Simulation summary

Q: What does HSE06 give for the F-F pair (FO–FO) in alpha-quartz GeO₂ (charge -1, spin 1/2, about C1 symmetry, nucleus: O with 2 Ge at 1.72 to 1.81 Å, 3.96 Å from the atom with the most spin) (remark: this charge is never the stable one)?
A: The smallest-magnitude principal value of the ¹⁷O hyperfine tensor is -89.5 MHz, the ¹⁷O HFC principal value Aii (second largest in magnitude) is -89.7 MHz, the largest-magnitude principal value of the ¹⁷O hyperfine tensor is -115 MHz and the core-polarization contribution to the ¹⁷O isotropic hyperfine coupling constant is 5.13 MHz.